Computed values

Task: estimate the HSE result for ZrO2 (Pca2₁) doped with Ti at 12.5% of the cation sublattice (σ = 0, single SQS configuration, Zr28Ti4O64) (remark: not checked against measurements).
Answer: mean electronic dielectric constant 4.79

Task: estimate the transition-state theory on HSE06-D3(BJ)//r²SCAN+rVV10 result for the reaction O-H* + Hf(NMe2)4 → O-Hf(NMe2)3* + HNMe2 (Hf(NMe2)4 = tetrakis(dimethylamido)hafnium) at a full inhibitor layer of 2,2,6,6-tetramethyl-3,5-heptanedione (enol) (bound by Hthd + OH* → C11H19O2* + H2O; 1.4 per nm²), less one molecule per cell, on a-SiO2 with a surface OH coverage of 4.1 per nm² (1.45 nm² supercell, gas pressure 10 Pa) (remark: not checked against measurements; one patch of a glass that a learned potential made; other bonds change too; the slab has a lower form; with estimated vibrations).
Answer: k_B T² d ln k_des/dT for the gaseous product at 250 °C 1.71 eV and log10 k_des (k_des in s⁻¹) for the gaseous product at 250 °C 0.3

Task: estimate the HSE06 on r²SCAN geometries result for an O atom (bonded to 3 In and 1 Ga; 3.06 Å from the defect) at an O vacancy (charge +2; the missing O was bonded to 2 In and 1 Zn; nearest metals In at 2.2 Å, Zn at 2.5 Å, Ga at 2.9 Å, In at 3.4 Å and Zn at 3.5 Å) in amorphous InGaZnO4 generated with a cooling rate of 3 K/ps (remark: such values missed their lab check; a learned potential made the glass).
Answer: ¹⁷O quadrupole coupling constant (C_Q) 2.11 MHz

Task: estimate the r²SCAN+rVV10 result for a wurtzite GaN (11-20) slab model (space group P63mc, 10 cation layers, no substrate) (HCl coverage of 1 per 29 Å² on each side) (remark: not checked against measurements).
Answer: surface energy γ (mean of both faces, relative to the crystal and free HCl at 0 K) 0.6 J m⁻², total energy referenced to the bulk P63mc wurtzite crystal and isolated HCl molecules (T = 0 K) 111.5 meV per cation and integral adsorption energy per HCl, starting from the uncovered film (negative for exothermic uptake) -2.800 eV

Task: estimate the PBEsol on rescaled r²SCAN geometries result for a free-standing 1.77 nm thick (100) film of CoSi2 (Fm-3m) (13 atomic layers, both faces Si-terminated, 300 K, current along [001]) (remark: not checked against measurements).
Answer: ballistic electrical conductance per unit transverse length 20.2 G₀/nm, ballistic conductance normalised to cross-sectional area 0.884 ×10¹⁵ S/m², Sharvin conductance per unit area relative to the bulk value 1.10 and ratio of electrical conductivity to that of the bulk for a common constant relaxation time 0.930

Task: estimate the optB88-vdW//r²SCAN+rVV10 result for the reaction [C6H17N2Si]* + Mo(CO)6 → [C6H17N2Si]Mo(CO)5* + CO at a full inhibitor layer of bis(dimethylamino)dimethylsilane (bound by SiMe2(NMe2)2 → SiC6H17N2* + ½ H2; 2.0 per nm²) on bare Mo(110) surface (simulation cell cross-section 1.54 nm²) (remark: not checked against measurements; other bonds change too).
Answer: reaction energy to the adsorbed products, relative to the separated reactants 0.06 eV and overall energy change of reaction from isolated reactants to isolated products 0.29 eV

Task: estimate the transition-state theory on r²SCAN+rVV10 result for tricarbonyl(trimethylenemethane)ruthenium adsorbed on a full inhibitor layer of butanal (bound by butanal + H* → C4H9O*; 3.0 per nm²), less one molecule per cell, on m-ZrO2(-111) hydroxylated with 4.5 bridging OH nm⁻² (simulation cell cross-section 1.33 nm²) (remark: not checked against measurements; with estimated vibrations).
Answer: activation energy of non-dissociative desorption at 250 °C (Arrhenius) 0.93 eV, log10 of the prefactor of molecular desorption in s⁻¹ at 250 °C 18.3, 150 °C rate constant for desorption as the intact molecule, as log10(k/s⁻¹) 7.2, 250 °C rate constant for desorption as the intact molecule, as log10(k/s⁻¹) 9.3 and 350 °C rate constant for desorption as the intact molecule, as log10(k/s⁻¹) 10.8

Q: What does harmonic transition-state theory on optB88-vdW//rev-vdW-DF2 give for C2* → 2 C* on the Si-terminated NbSi2(10-12) surface (remark: the same calculation in rev-vdW-DF2 missed its lab check on barriers; the saddle has no imaginary mode on a rigid slab)?
A: The log10(k_f/s⁻¹) at 200 °C is -1.0, the log10(k_f/s⁻¹) at 300 °C is 1.4, the log10(k_f/s⁻¹) at 400 °C is 3.1 and the lg(k_rev/s⁻¹) at 300 °C, site-normalised, unit coverages is 3.1.

Q: What does ωB97M-V/C-PCM//B3LYP-D4 give for the H2O2-induced oxidation in water of the Si–Sn linkage in a SiF3–SnH3 cluster representing SiGeSn (3 additional explicit water molecules, 1 M etchant, stepwise oxidation) (remark: this method missed its lab check)?
A: The ΔG_RC relative to isolated reactants (T = 25 °C) is 24.4 kJ mol⁻¹, the activation free energy ΔG‡ from the isolated reactants to TS1 at 25 °C (H transfer with formation of the Si-O bond) is 37.6 kJ mol⁻¹, the Gibbs free energy of the intermediate (adduct) relative to the separated reactants at 25 °C is 41.5 kJ mol⁻¹, the free energy of the second transition state (formation of the Sn-O bond, cleavage of the Si-Sn and O-O bonds and hydrogen transfer) with respect to the isolated reactants at 25 °C is 77.0 kJ mol⁻¹ and the relative free energy of the product complex (PC) at 25 °C, with the sum of the isolated reactants set to zero is -455.8 kJ mol⁻¹.

Task: estimate the r²SCAN result for orthorhombic HfPtSi (Pnma) (r2SCAN-optimized geometry with lattice parameters b < a < c) (remark: its Fermi surface is small, so slight doping could change this greatly).
Answer: Sharvin conductance per unit area through the (001) plane 0.0413 ×10¹⁵ S/m², Sharvin conductance per unit area through the (100) plane 0.0397 ×10¹⁵ S/m², Sharvin conductance per unit area through the (010) plane 0.0586 ×10¹⁵ S/m², Sharvin conductance per unit area through the (110) plane 0.0558 ×10¹⁵ S/m², Sharvin conductance per unit area through the (101) plane 0.0408 ×10¹⁵ S/m² and Sharvin conductance per unit area through the (011) plane 0.0556 ×10¹⁵ S/m²

Task: estimate the HSE result for interstitial hydrogen near the interface between GeO2 and Ge(001) (on the a-GeO2 side, 2.4 Å from interface 1, bonds to O: 1 at charge +1, 1 at charge -1) (remark: one site in one model; the H stays a proton, with its electrons on the stack's own atoms; this method missed its lab check).
Answer: defect level for the vertical transition from charge 0 to -1, measured from the germanium valence band edge 0.46 eV, energy gained by relaxing the defect in charge state -1 from the geometry of charge state 0 0.43 eV and ΔQ between the relaxed geometries of charge states 0 and -1 5.2 amu^½ Å

Task: estimate the RPBE result for W substituting for Si at the coincidence interface of tetragonal WSi2(110) with Si-terminated 3C-SiC(111) (antisite coverage of 1 per 0.71 nm², lattice matching 4:9 (surface cells), θ = 0.2°, ε(SiC) = -1.7%, -2.5%) (remark: not checked against measurements; an idealized interface, with no sites tried inside the SiC).
Answer: solute segregation energy to the energetically preferred site from a substitutional site in bulk WSi2 (negative if bound) -3.09 eV

Task: estimate the r²SCAN-D4//ωB97X-D3(BJ) result for the gas-phase dissociative electron attachment e⁻ + Si(SiMe3)F3 → SiF3 + SiMe3⁻ (remark: not checked against measurements).
Answer: E_th (thermochemical, 0 K) 2.79 eV

Task: estimate the B2GP-PLYP-D3(BJ)//ωB97X-D3(BJ) result for dissociative electron attachment to gas-phase WFCl4 yielding WFCl3⁻ + Cl (remark: not checked against measurements).
Answer: E_th (thermochemical, 0 K) 0.98 eV

Q: What does LDA give for Mg-doped CaTiO3 perovskite (1 Mg replacing Ca per 8 f.u.) (stress-free, space group Pm, pseudocubic axes a ≤ b ≤ c, single domain at 0 K and fixed strain) (remark: the same calculation in r2SCAN+rVV10 missed its lab check; the cell is polar, so this may be a frozen ferroelectric's response; r2SCAN+rVV10 overestimates undoped CaTiO3's permittivity)?
A: The average static permittivity ⟨ε_s⟩ is 135, the static dielectric constant along a is 136, the static ε_r along b is 153 and the static k value in the c direction is 115.

Q: What does ωB97M-V//ωB97X-D3(BJ) give for gaseous PMe(NCO) (name: (isocyanato)(methyl)phosphorus) (remark: not checked against measurements)?
A: The adiabatic electron affinity (AEA) is 1.21 eV.

Q: What does r²SCAN+rVV10 give for HfO2:Yb (Pca2₁, 12.5% cation-site substitution, 3.12% of O sites vacant for charge balance) (σ = 0, single SQS configuration, Hf28Yb4O62)?
A: The mean atomic charge of Yb from Bader analysis is 2.22 e, the mean atomic charge of Hf from Bader analysis is 2.72 e and the mean atomic charge of O from Bader analysis is -1.37 e.

Q: What does LAK + Landauer transport give for fcc copper(111) electrodes sandwiching roughly 10 Å of melt-quenched Ta2N (lowest-energy pick from 3 small samples, bottom up, close-packed rows parallel, leads twinned with respect to each other) (remark: the same calculation in r2SCAN missed its lab check on sharp joins of pure metals; a learned potential made the glass)?
A: The specific resistance is 2.91 fΩ m², the average electron reflection coefficient is 76.4 % and the specific Landauer conductance (per unit area) is 0.2630 ×10¹⁵ S/m².

Task: estimate the harmonic transition-state theory on RPBE//rev-vdW-DF2 result for Al(CH3)F2* → AlF2* + CH3* on Rh(211).
Answer: log10(k_f/s⁻¹) at 200 °C 12.4, log10(k_f/s⁻¹) at 300 °C 12.4, log10(k_f/s⁻¹) at 400 °C 12.4, lg(k_rev/s⁻¹) at 300 °C, site-normalised, unit coverages 8.6 and log₁₀ of the surface reaction probability per collision from the gas phase at 300 °C 0.0

Q: What does LDA give for tetragonal Hf0.5Zr0.5O2:Ti (P42/nmc, Ti at 12.5% of cations) (film constrained in plane to the (001) net of the polar phase, biaxially strained by +2%, own lowest-energy orientation, alloy modeled by one Hf14Zr14Ti4O64 SQS) (remark: not checked against measurements; the tetragonal cell is distorted, and is tetragonal only on average)?
A: The shortest axis of the pseudocubic unit cell is 4.960 Å, the pseudocubic lattice parameter b_pc, with a_pc ≤ b_pc ≤ c_pc is 5.052 Å and the largest pseudocubic lattice parameter is 5.275 Å.

Q: What does r²SCAN+rVV10 give for P42/nmc tetragonal Hf0.5Zr0.5O2, Y on 12.5% of cation sites, compensating O vacancies on 3.12% of O sites (film constrained in plane to the (111) net of the polar phase, biaxially strained by 0%, own lowest-energy orientation, alloy modeled by one Hf14Zr14Y4O62 SQS) (remark: not checked against measurements; the tetragonal cell is distorted, and is tetragonal only on average)?
A: The mean electronic dielectric constant is 4.78.

Q: What does PBEsol on HSE06 geometries give for B on Si's site next to In on Si's site in diamond cubic Si (Fd-3m) (charge -1, spin 1/2, about C3v symmetry, nucleus: Si with 4 Si at 2.36 Å, 5.69 Å from the atom with the most spin, mean of 3 alike) (remark: the isotropic part lacks core polarization)?
A: The A_iso(²⁹Si) is -5.90 MHz and the anisotropic ²⁹Si hyperfine constant b (A∥ = a + 2b) is -1.60 MHz.

Task: estimate the r²SCAN ΔSCF on r²SCAN+rVV10 geometries result for a Si atom (bonded to C and 3 Cl) of intact adsorbed Si(nPr)Cl3 on bare Ru(0001) (coverage 0.99 per nm²) (remark: its lab check passed, but had no case like this; at best metastable, as a reacted form is lower).
Answer: silicon 2p3/2 electron binding energy below the Fermi level after calibration against a single experimental peak 102.79 eV

Task: estimate the r²SCAN result for Co_N in cubic titanium nitride (Fm-3m) (remark: not checked against measurements).
Answer: solution energy of Co relative to bulk Co and N2 6.15 eV

Task: estimate the RPBE//rev-vdW-DF2 result for zinc-blende aluminum phosphide (remark: not checked against measurements; has imaginary modes).
Answer: enthalpy of formation at 298 K from solid Al and black phosphorus (harmonic approximation) -0.649 eV per atom

Q: What does harmonic transition-state theory on RPBE//rev-vdW-DF2 give for the reaction Al(CH3)2Cl* → Al(CH3)Cl* + CH3* on Al-terminated Al3Ta(110) (remark: the saddle has no imaginary mode on a rigid slab)?
A: The log10(k_f/s⁻¹) at 200 °C is 9.2, the log10(k_f/s⁻¹) at 300 °C is 9.9, the log10(k_f/s⁻¹) at 400 °C is 10.4, the lg(k_rev/s⁻¹) at 300 °C, site-normalised, unit coverages is 9.2 and the log₁₀ of the surface reaction probability per collision from the gas phase at 300 °C is -3.1.

Q: What does a collision-limit estimate on ωB97M-V//PBE0-D3(BJ) give for the gas-phase reaction Fe(dmbd)(CO)3 → Fe(CO)3 + dmbd (dmbd: 2,3-dimethylbutadiene) (remark: not checked against measurements; unsure, as CCSD(T) disagrees)?
A: The upper limit of log10 k∞ (k∞ in s⁻¹) at 200 °C is -4.8, the upper limit of log10 k∞ (k∞ in s⁻¹) at 300 °C is -0.3 and the upper limit of log10 k∞ (k∞ in s⁻¹) at 400 °C is 2.9.

Q: What does ωB97X-D3(BJ) give for gaseous Pt(CH2CHCH2)(CH3)?
A: The total dipole moment is 2.47 D.

Q: What does PBEsol (partly with r²SCAN force constants) + T-matrix and Boltzmann transport give for Mg on B's site in BN (F-43m) (charge -1, no free-carrier scattering, 1e20 defects/cm³) (remark: the same calculation in r2SCAN missed its lab check on dopants that give free carriers; the defect's scattering is probably a little low)?
A: The decrease in the lattice contribution to the thermal conductivity at room temperature is 54 % and the defect-induced thermal resistivity at room temperature is 1.3 m K/kW.

Task: estimate the PBEsol on r²SCAN geometries result for amorphous Zr2Al2O7 with one added Li atom (charge state +1, E_F at midgap, averaged over the lowest-energy site of each cell) (remark: not checked against measurements; a learned potential made the glass).
Answer: insertion energy relative to bulk Li -2.18 eV and solution energy referenced to the isolated Li atom -3.86 eV

Task: estimate the PBEsol + non-self-consistent spin-orbit coupling on rescaled r²SCAN geometries result for a free-standing 0.43 nm thick (100) film of Mo3Al (Pm-3n) (3 atomic layers, both faces Al/Mo-terminated, 300 K, current along the less conductive in-plane <100> axis) (remark: not checked against measurements; functionals differ widely on its moments).
Answer: ballistic electrical conductance per unit transverse length 5.07 G₀/nm, ballistic conductance normalised to cross-sectional area 0.913 ×10¹⁵ S/m², Sharvin conductance per unit area relative to the bulk value 1.65 and ratio of electrical conductivity to that of the bulk for a common constant relaxation time 1.29

Q: What does PBE0-D3(BJ)//ωB97X-D3(BJ) give for the gas-phase reaction e + SiOBr2 → SiBr2 + O⁺ + 2e (remark: not checked against measurements)?
A: The E_th (thermochemical, 0 K) is 19.14 eV.